Computed values

With r²SCAN, we obtain for the Mg interstitial (Mg_i) in Al3Ni2 (space group P-3m1) (remark: not checked against measurements) a formation energy above that of the most favorable Mg site, at the Ni-rich extreme where the formation energy of a native defect falls to zero of 0.25 eV, a formation energy above that of the most favorable Mg site, at the Al-rich extreme where the formation energy of a native defect falls to zero of 0.00 eV and a formation energy relative to the most stable Mg site, at the midpoint of the chemical potential range of 0.00 eV. With PBEsol, we obtain for Mg replacing Cu (Mg_Cu) in AlCu (space group C2/m) (the 4i Cu site whose nearest neighbor is Al at 2.38 Å, cell with β = 125°) (remark: not checked against measurements) a formation energy above that of the most favorable Mg site, at the Cu-rich extreme where the formation energy of a native defect falls to zero of 1.49 eV, a formation energy above that of the most favorable Mg site, at the Al-rich extreme where the formation energy of a native defect falls to zero of 0.56 eV and a formation energy relative to the most stable Mg site, at the midpoint of the chemical potential range of 1.03 eV. With PBEsol, we obtain for Mg replacing Si (Mg_Si) in TiSi2 (space group Fddd) (with a the shortest axis and c the longest) (remark: not checked against measurements) a formation energy above that of the most favorable Mg site, at the Ti-rich extreme where the formation energy of a native defect falls to zero of 0.00 eV, a formation energy above that of the most favorable Mg site, at the Si-rich extreme where the formation energy of a native defect falls to zero of 3.09 eV and a formation energy relative to the most stable Mg site, at the midpoint of the chemical potential range of 0.44 eV. With PBEsol, we obtain for Mg replacing Nb (Mg_Nb) in NbAl3 (space group I4/mmm) (D022 structure) (remark: not checked against measurements; may not be converged with the cell's size) a formation energy above that of the most favorable Mg site, at the Al-rich extreme where the formation energy of a native defect falls to zero of 0.00 eV, a formation energy above that of the most favorable Mg site, at the Nb-rich extreme where the formation energy of a native defect falls to zero of 2.94 eV and a formation energy relative to the most stable Mg site, at the midpoint of the chemical potential range of 0.89 eV.